Simulation summary

Nb2La2C3 in C2/m was studied in PET-OMat-S (machine-learned potential), where its enthalpy of formation equals -0.3 eV/atom.

In4Ga2P5As in P3m1 was studied in TM (remark: doubtful: it includes the strain energy of another functional's geometry), where its enthalpy of formation equals -0.2 eV/atom.

W2CdSrO8 in I-4 was studied in GAM, where its enthalpy of formation equals -2.0 eV/atom.

Within PET-OMat-S (machine-learned potential), Ga6InSb4As3 in R3m is found to have an enthalpy of formation of -0.2 eV/atom.

Within DFT-PBEsol, ordered Ba0.5Sr0.5Si2 in P6/mmm is found to have an enthalpy of formation of -0.4 eV/atom.

V5MnFe4 in P4/mmm was studied in MACE-MPA-0 (machine-learned potential), where its enthalpy of formation equals -0.2 eV/atom.

Within PET-MAD-S 1.6 (machine-learned potential), AuInBa6 in I4/mmm is found to have an enthalpy of formation of -0.3 eV/atom.

Within rVV10, PtTeSe4 in C2/m is found to have an enthalpy of formation of -0.1 eV/atom.

ZnCu2Sr2O2S2 in I4/mmm was studied in DFT-HSE06, where its enthalpy of formation equals -1.6 eV/atom.

SnIrS4 in P2/m was studied in MACE-MPA-0 (machine-learned potential) (remark: doubtful: it includes the strain energy of another functional's geometry), where its enthalpy of formation equals -0.3 eV/atom.

Within DFT-HSE06, Ga2AlIn3P3Sb3 in P31c is found to have an enthalpy of formation of -0.3 eV/atom.

Within DFT-PBEsol, BaCaZnSe3 in P1 (P1 order with 67% unlike pairs) is found to have an enthalpy of formation of -1.5 eV/atom.

Within DFT-PBEsol, SnSe3 in P4/nmm is found to have an enthalpy of formation of -0.1 eV/atom.

Within DFT-PBE, Al4Ni4TbMg4 in I4/mmm is found to have an enthalpy of formation of -0.3 eV/atom.

Within DFT-r2SCAN, BiFr3 in P6_3/mmc is found to have an enthalpy of formation of -0.4 eV/atom.

Within DFT-r2SCAN, NiPt4CrP in P4/mmm is found to have an enthalpy of formation of -0.4 eV/atom.

Within TPSS, Hg2Au2Ca3Sb4 in P-3m1 (remark: doubtful: it includes the strain energy of another functional's geometry) is found to have an enthalpy of formation of -0.6 eV/atom.

Within DFT-HSE06, SnGa4Sb2Te in Fmm2 is found to have an enthalpy of formation of -0.2 eV/atom.

TaRu4Ge3 in I4/mmm was studied in RPA@PBEsol (remark: doubtful: it includes the strain energy of another functional's geometry), where its enthalpy of formation equals -0.3 eV/atom.

Within DFT-PBEsol, GaCoU in P-62m is found to have an enthalpy of formation of -0.3 eV/atom.

Co4Mn3Si in P4/mmm was studied in DFT-r2SCAN, where its enthalpy of formation equals -0.3 eV/atom.

Within DFT-r2SCAN, Al2Mn3Si in Cmmm is found to have an enthalpy of formation of -0.3 eV/atom.

Within DFT-r2SCAN, AgCu6Ge in P-6m2 is found to have an enthalpy of formation of 0.0 eV/atom.

Within BEEF-vdW, Hf3Sc2N4 in P-3m1 (remark: doubtful: it includes the strain energy of another functional's geometry) is found to have an enthalpy of formation of -1.7 eV/atom.